Simulation summary

1. HfO2 (Pca2_1), Ti–H complex (Ti(Hf)–H(i)), charge -3, spin 1, about C1 symmetry, nucleus: O with 3 Hf at 2.11 to 2.18 Å and 1 Ti at 2.18 Å, 2.18 Å from the atom with the most spin: DD-PBE0 on HSE06 geometries (remark: the electron may be partly the host's own) isotropic ¹⁷O hyperfine coupling a 2.26 MHz, axial ¹⁷O hyperfine coupling b (A∥ = a + 2b) 0.53 MHz, quadrupole coupling eQVzz/h of ¹⁷O -1.46 MHz, net spin on the atom (in its Voronoi cell) 0.032 electrons
2. monoclinic ZrO2 (P2_1/c), Mg–Ta complex (Mg(Zr)–Ta(Zr)), charge 0, spin 1/2, about C1 symmetry, nucleus: O with 3 Zr at 2.06 to 2.22 Å, 2.64 Å from the atom with the most spin: hybrid DFT (HSE06) (remark: this charge is never the stable one) isotropic ¹⁷O hyperfine coupling a -14.5 MHz, axial ¹⁷O hyperfine coupling b (A∥ = a + 2b) -10.6 MHz, quadrupole coupling eQVzz/h of ¹⁷O -1.40 MHz, field-gradient asymmetry η 0.84, net spin on the atom (in its Voronoi cell) 0.060 electrons, net s spin on the atom (in its PAW sphere) 0.002 electrons
3. sapphire (Al2O3), Y–vacancy complex (Y(Al)–V(Al)), charge 0, spin 1/2, about C1 symmetry, nucleus: O with 4 Al at 1.84 to 2.01 Å, 2.51 Å from the atom with the most spin: hybrid DFT (HSE06) (remark: a lower, rearranged state exists) isotropic ¹⁷O hyperfine coupling a -14.2 MHz, axial ¹⁷O hyperfine coupling b (A∥ = a + 2b) -15.9 MHz, quadrupole coupling eQVzz/h of ¹⁷O 1.02 MHz, field-gradient asymmetry η 0.78, net spin on the atom (in its Voronoi cell) 0.088 electrons, net s spin on the atom (in its PAW sphere) 0.002 electrons
4. cubic Y2O3 (Ia-3), Si–Zr complex (Si(Y)–Zr(Y)), charge +1, spin 1/2, on the Y site with 6 O at a mean 2.28 Å and the Y site with 6 O at a mean 2.28 Å, about C1 symmetry, nucleus: O with 3 Y at 2.25 to 2.28 Å and 1 Zr at 2.27 Å, 2.27 Å from the atom with the most spin: hybrid DFT (HSE06) (remark: this charge is never the stable one) isotropic ¹⁷O hyperfine coupling a -12.5 MHz, axial ¹⁷O hyperfine coupling b (A∥ = a + 2b) -4.43 MHz, quadrupole coupling eQVzz/h of ¹⁷O -1.26 MHz, field-gradient asymmetry η 0.64, net spin on the atom (in its Voronoi cell) 0.069 electrons, net s spin on the atom (in its PAW sphere) 0.001 electrons